| Compound | Symmetry | Theory | Result |
|---|---|---|---|
| TaV2In | Cmcm | DFT-r2SCAN | highest magnetic moment on any atom 2.10 Bohr magnetons; μ_0M_s 0.00 T |
| Sr2MnS3 | Pmn21 | DFT-r2SCAN | highest magnetic moment on any atom 4.17 Bohr magnetons; μ_0M_s 0.00 T; FM stabilisation energy against the most favourable competing order -141.1 meV per magnetic atom |